DFT results

bare (111)-oriented iridium surface, C atom (bonded to H and 2 C, and to Ir of the surface; one of 2 alike) of intact adsorbed pyrrole, adsorbate coverage of 0.98 per nm² / r2SCAN on r2SCAN+rVV10 geometries / ground-state Bader charge of C: -0.05 e / QTAIM charge of C in the presence of the core hole, including the hole's charge: -1.14 e / Bader electron gain ΔN of the adsorbate in response to core ionization (overestimates the transferred charge): 0.86